Calculated properties

According to r²SCAN + Landauer transport, the CsCl-type RuAl Σ3 (112)[1-10] symmetric tilt boundary with Sn replacing Ru (solute concentration per unit boundary area: 1.15 nm⁻²) (remark: this method missed its lab check on pure metals' clean boundaries; may not be converged) has an impurity-induced excess boundary resistance (resistance × area) of 0.233 fΩ m², a RA product of 0.888 fΩ m², a mean probability of electron backscattering at the interface of 54.7 % and a ballistic Landauer conductance per unit area of 0.6162 ×10¹⁵ S/m².
According to PBEsol + Landauer transport, interstitial O at the Σ5 (210)[001] symmetric tilt grain boundary in CsCl-type NiAl (2.73 solute atoms per nm²) (remark: the same calculation in r2SCAN missed its lab check on pure metals' clean boundaries; may not be converged) has an impurity-induced excess boundary resistance (resistance × area) of 0.112 fΩ m², a RA product of 0.895 fΩ m², a mean probability of electron backscattering at the interface of 47.8 % and a ballistic Landauer conductance per unit area of 0.5339 ×10¹⁵ S/m².
According to r²SCAN + Landauer transport, sulfur on the Al sublattice at the Σ5 (310)[001] symmetric tilt grain boundary in L1₂-ordered Al3Sc (solute concentration per unit boundary area: 0.95 nm⁻²) (remark: this method missed its lab check on pure metals' clean boundaries; may not be converged) has an impurity-induced excess boundary resistance (resistance × area) of 0.33 fΩ m², a RA product of 2.12 fΩ m², a mean probability of electron backscattering at the interface of 55.1 % and a ballistic Landauer conductance per unit area of 0.2600 ×10¹⁵ S/m².
At the PBEsol + Landauer transport level, a Σ19 (116)[1-10] symmetric tilt bicrystal of bcc Mo with Si at the grain boundary (replacing Mo, 3.27 solute atoms per nm²) (remark: the same calculation in r2SCAN missed its lab check on pure metals' clean boundaries; may not be converged; the boundary changed form in its last relaxation) shows an impurity-induced excess boundary resistance (resistance × area) of 0.114 fΩ m², a RA product of 0.933 fΩ m², a mean probability of electron backscattering at the interface of 54.3 % and a ballistic Landauer conductance per unit area of 0.5820 ×10¹⁵ S/m².
According to r²SCAN + Landauer transport, the Mg-decorated Σ3(112)/[1-10] STGB in fcc-Al (replacing Al, 1.28 solute atoms per nm²) (remark: this method missed its lab check on pure metals' clean boundaries; the solute changed the boundary's structure; may not be converged) has an impurity-induced excess boundary resistance (resistance × area) of -0.007 fΩ m², a RA product of 0.331 fΩ m², a mean probability of electron backscattering at the interface of 31.9 % and a ballistic Landauer conductance per unit area of 0.9644 ×10¹⁵ S/m².
At the LAK + Landauer transport level, Cl substituting for Al at the (211) twin boundary in θ-CuAl2 (2.71 solute atoms per nm²) (remark: the same calculation in r2SCAN missed its lab check on pure metals' clean boundaries; may include another fault beside the boundary; the solute changed the boundary's structure; may not be converged) shows an impurity-induced excess boundary resistance (resistance × area) of 0.172 fΩ m², a RA product of 1.12 fΩ m², a mean probability of electron backscattering at the interface of 51.1 % and a ballistic Landauer conductance per unit area of 0.4562 ×10¹⁵ S/m².
According to r²SCAN + Landauer transport, the O-decorated Σ3(112)/[1-10] STGB in fcc-Cu (interstitially segregated, 1.6 solute atoms per square nanometre) (remark: this method missed its lab check on pure metals' clean boundaries; may not be converged) has an impurity-induced excess boundary resistance (resistance × area) of 0.245 fΩ m², a RA product of 0.350 fΩ m², a mean probability of electron backscattering at the interface of 28.3 % and a ballistic Landauer conductance per unit area of 0.8082 ×10¹⁵ S/m².
According to LAK + Landauer transport, P at the Σ5 (210)[001] symmetric tilt grain boundary in fcc Ir (replacing Ir, 3.03 solute atoms per nm²) (remark: the same calculation in r2SCAN missed its lab check on pure metals' clean boundaries; may not be converged) has an impurity-induced excess boundary resistance (resistance × area) of 0.271 fΩ m², a RA product of 0.756 fΩ m², a mean probability of electron backscattering at the interface of 60.4 % and a ballistic Landauer conductance per unit area of 0.7992 ×10¹⁵ S/m².